First-principles data

| formula | symmetry | system | functional | remark | result |
|---|---|---|---|---|---|
| monoclinic GaAl7N8 | Cm | point defect C_{N}, ordered alloy structure, 2a position with a local environment of 3 Al and 1 Ga, site–neighbour distances averaging 1.91 Å | DD-RSH-CAM | this charge state isn't settled | minimum C–Al interatomic distance in charge state 0 1.94 Å; distance of the C atom from the lattice site, charge 0 0.05 Å; minimum C–Al interatomic distance in charge state -1 1.90 Å; distance of the C atom from the lattice site, charge -1 0.02 Å |
| MgAl2O4 spinel | - | point defect C_{O} | HSE06 | this charge state isn't settled | minimum C–Al interatomic distance in charge state 0 2.02 Å; distance of the C atom from the lattice site, charge 0 0.09 Å; minimum C–Al interatomic distance in charge state -1 1.94 Å; distance of the C atom from the lattice site, charge -1 0.05 Å; minimum C–Al interatomic distance in charge state -2 1.89 Å; distance of the C atom from the lattice site, charge -2 0.09 Å |